crystal & case & method & remark & isotropic ¹³⁹La hyperfine coupling a [MHz] & axial ¹³⁹La hyperfine coupling b (A∥ = a + 2b) [MHz] \\
\hline
hexagonal La2O3 & Ge_La-Y_La pair, charge 0, spin 1/2, about Cs symmetry, nucleus: La with 7 O at 2.38 to 2.78 Å, 3.93 Å from the atom with the most spin, mean of 2 alike & r²SCAN on HSE06 geometries & this charge is never the stable one; the isotropic part lacks core polarization & 7.74 & 1.22 \\